{"compound": "amorphous SiO2 slab bearing 4.1 OH per square nanometer of surface", "system": "band of the antisymmetric C-H stretch of CH3 bonded to Si (2 modes per cell) at the reacting site after the step O-H* + SiMe2(NMe2)2 → O-SiMe(NMe2)2* + CH4, 1.5 nm² cell", "method": "r2SCAN+rVV10", "remark": "such values missed their lab check in r2SCAN+rVV10; one small patch, and a learned potential made the glass; the product may have lower forms", "harmonic wavenumber (intensity-weighted mean) [cm-1]": 3102, "anharmonic wavenumber (Morse estimate) [cm-1]": 2976, "harmonic wavenumber with D in place of H [cm-1]": 2294}
{"compound": "diamond cubic silicon", "system": "pair made of interstitial hydrogen and interstitial carbon, charge 0, C1 symmetry, local vibrational mode: the 3rd highest of 7, a bend or wag of H across its bond to C", "method": "DFT (r2SCAN)", "harmonic wavenumber [cm-1]": 960, "harmonic wavenumber (64-site cell, one k-point) [cm-1]": 944, "harmonic wavenumber (¹³C in place of ¹²C at the defect's C) [cm-1]": 957}